First-principles data

Calculations on AlCr3S6 [Imm2] with DFT-r2SCAN yield an E_form of -1.11 eV/atom.

With r2SCAN+rVV10, we obtain for ordered Sr0.5Ca0.5S [R-3m] an E_form of -2.48 eV/atom.

Calculations on LaPt3Ag2 [P6/mmm] with DFT-r2SCAN yield an E_form of -0.56 eV/atom.

With DFT-r2SCAN, we obtain for LiSrAuC4 [C2] an E_form of 0.15 eV/atom.

With r2SCAN+rVV10, we obtain for ordered KMg0.5Hg0.5Cl3 [Fm-3m] an E_form of -1.81 eV/atom.

With DFT-r2SCAN, we obtain for Mg2Mn2Fe6As5 [P4] an E_form of -0.27 eV/atom.

With r2SCAN+rVV10, we obtain for Fr4TlIBr4 [R3m] an E_form of -1.71 eV/atom.

With DFT-r2SCAN, we obtain for RbGeH3 [P2_1/m] an E_form of -0.19 eV/atom.